r2SCAN gives Ca2CO4 (Pnma, no. 62) a formation energy per atom of -2.57 eV atom⁻¹.
r2SCAN gives La13Nd6O28 (R-3m) a mean atomic volume of 16.2 Å³/atom.
r2SCANh gives Sn7MoMg8Sb15Te (P1, no. 1) a calculated Eg of 0.00 eV.
r2SCAN+rVV10 predicts that a (0 1 0)-oriented surface of Mo2SiSe2S4 (Cmm2, no. 35) has a surface energy of 0.11 J/m^2.
r2SCAN predicts that Zn4Ni7Te2 (P4mm, no. 99) (remark: the magnetic order is undecided) has a highest magnetic moment on any atom of 0.18 μB, a μ_0M_s of 0.02 T, a magnitude of the spin polarization at the Fermi level of 10 % and an E(lowest non-FM order) − E(FM) of -1 meV per magnetic atom.
r2SCAN predicts that Ga7Be3Ir10 (P4mm, no. 99) has a bulk elastic modulus of 257 GPa.
HSE06 with spin-orbit coupling where it matters, at 300 K predicts that Nd2Si3O9 (P63/mcm) (remark: without spin-orbit coupling) has a conduction-band DOS effective mass from HSE06 of 0.62 m₀.
HSE06 gives ScGeTe3 (P-31m, no. 162) a calculated Eg of 1.01 eV.